Simulation summary

Compound; Space group; Case; Functional; Remark; Result; observed
molybdenum mononitride (MoN); P63/mmc; -; WC; -; density of states N(E) averaged over approximately EF ± 0.4 eV 0.392 states/eV per atom; -
BGaW; Cmcm; -; r2SCAN meta-GGA; -; density of states N(E) averaged over approximately EF ± 0.4 eV 0.193 states/eV per atom; -
C2CrFe; P-6m2; -; r2SCAN meta-GGA; -; "density of states N(E) averaged over approximately EF ± 0.4 eV 0.467 states/eV per atom; spin polarization near EF -22.52 %; maximum local spin moment 2.288 μB"; -
SSe7Ta2W2; Pm; superlattice, 2/2 stacking; PBE+D3(BJ); -; density of states N(E) averaged over approximately EF ± 0.4 eV 0.350 states/eV per atom; -
HfNTi; P-421m; superlattice, 2/2 stacking; DFT (PBE); -; density of states N(E) averaged over approximately EF ± 0.4 eV 0.484 states/eV per atom; -
MnSTe; P2/m; -; LDA (VWN); -; "density of states N(E) averaged over approximately EF ± 0.4 eV 0.577 states/eV per atom; spin polarization near EF -24.53 %; maximum local spin moment 2.678 μB"; -
CuPd; P4/mmm; superlattice, 3/3 stacking; DFT (PBE); doubtful; density of states N(E) averaged over approximately EF ± 0.4 eV 0.732 states/eV per atom; -
Al4CoNi3Si4; Cm; superlattice, 2/2 stacking; DFT (PBE); -; density of states N(E) averaged over approximately EF ± 0.4 eV 0.379 states/eV per atom; -
N2WZr; P-6m2; -; PW91; -; density of states N(E) averaged over approximately EF ± 0.4 eV 0.405 states/eV per atom; -
GeNi2Pt2Si3; Pm; superlattice, 1/1 stacking; r2SCAN meta-GGA; -; density of states N(E) averaged over approximately EF ± 0.4 eV 0.306 states/eV per atom; -
hexagonal close-packed nickel; -; -; DFT (PBEsol); -; "density of states N(E) averaged over approximately EF ± 0.4 eV 1.631 states/eV per atom; spin polarization near EF -72.23 %; maximum local spin moment 0.666 μB"; Ni (fcc, Fm-3m): ordered moment 0.6 μB (for Ni, 0 K, neutron diffraction)
NbSTe; R3m; -; rev-vdW-DF2; -; density of states N(E) averaged over approximately EF ± 0.4 eV 0.757 states/eV per atom; -
ordered MnSb0.5As0.5; P-6m2; superlattice, 1/1 stacking; DFT (PBEsol); -; "density of states N(E) averaged over approximately EF ± 0.4 eV 0.716 states/eV per atom; spin polarization near EF -26.11 %; maximum local spin moment 2.765 μB"; -
CoPtNi; Imm2; -; DFT (PBEsol); doubtful: the average over energy may be far from the value at the Fermi level itself, and can even change the other way; density of states N(E) averaged over approximately EF ± 0.4 eV 1.149 states/eV per atom; -
B2CHf2Zr; P3m1; -; WC; -; density of states N(E) averaged over approximately EF ± 0.4 eV 0.410 states/eV per atom; -
Mo6NbW; Pmmm; superlattice, 1/1 stacking; optB88-vdW; -; "density of states N(E) averaged over approximately EF ± 0.4 eV 0.565 states/eV per atom; shear modulus (VRH average) 110.5 GPa; Young's modulus (Voigt–Reuss–Hill average) 289.4 GPa"; -
Co2Ge3Ni2Si; Pm; superlattice, 1/1 stacking; DFT (PBEsol); -; density of states N(E) averaged over approximately EF ± 0.4 eV 0.396 states/eV per atom; -
Cu3Mn3Sn2; P-6m2; superlattice, 1/1 stacking; r2SCAN meta-GGA; -; "density of states N(E) averaged over approximately EF ± 0.4 eV 0.615 states/eV per atom; spin polarization near EF -44.94 %; maximum local spin moment 3.680 μB"; -
Co2FeMnNi2Pd2; Pmmm; superlattice, 2/2 stacking; DFT (PBEsol); -; "density of states N(E) averaged over approximately EF ± 0.4 eV 1.005 states/eV per atom; spin polarization near EF -25.42 %; maximum local spin moment 3.125 μB"; -
CHfNTi; Pm; superlattice, 2/2 stacking; DFT (PBE); -; density of states N(E) averaged over approximately EF ± 0.4 eV 0.325 states/eV per atom; -
GeNiPdSi; Pm; -; DFT (PBEsol); -; density of states N(E) averaged over approximately EF ± 0.4 eV 0.283 states/eV per atom; -
Mn3Sn2V3; P-6m2; -; DFT (PBE); -; "density of states N(E) averaged over approximately EF ± 0.4 eV 0.878 states/eV per atom; spin polarization near EF 8.44 %; maximum local spin moment 1.505 μB"; -
FeCoNi; P3m1; -; r2SCAN meta-GGA; -; "density of states N(E) averaged over approximately EF ± 0.4 eV 0.965 states/eV per atom; spin polarization near EF -72.39 %; maximum local spin moment 2.840 μB"; -
ordered Mo0.5W0.5Si2; P4/mmm; superlattice, 1/1 stacking; DFT (PBEsol); -; density of states N(E) averaged over approximately EF ± 0.4 eV 0.128 states/eV per atom; -